DFT results

With HSE03+SOC, we obtain for Pb7S5Se2 [C2/m] (+3% biaxial strain in the (001) plane, other dimensions held) a computed band gap of 0.25 eV.

Calculations on LuGaO3 [Imma] (on the lattice of LaGaO3) with HSE03 yield a computed band gap of 4.04 eV.

Calculations on CdPo [F-43m] with DFT-LDA yield a computed band gap of 0.00 eV.

With HSE06@PBE, we obtain for BaSnZr2O6 (barium tin zirconium oxide) [Amm2] a computed band gap of 4.48 eV.